{"compound": "the reaction Co(tmeda)Cl2* + Al* → Co(tmeda)Cl* + AlCl* on Co(0001)", "system": "tmeda: tetramethylethylenediamine", "method": "r2SCAN+rVV10//rev-vdW-DF2", "remark": "this method puts whole depositions too far uphill; a bond is so stretched that an adsorbate may be little more than its pieces; a pose with a barely broken bond is lower", "ΔE of reaction with adsorbates at infinite separation [eV]": -0.42}
{"compound": "cubic yttrium sesquioxide", "system": "H_i–Hf_Y pair, charge -1, spin 1/2, on the Y site with 6 O at a mean 2.28 Å, about C1 symmetry, nucleus: O with 4 Y at 2.21 to 2.30 Å, 2.25 Å from the atom with the most spin", "method": "r2SCAN on HSE06 geometries", "∫(ρ↑ − ρ↓) dV over the atom's Voronoi cell [electrons]": 0.063}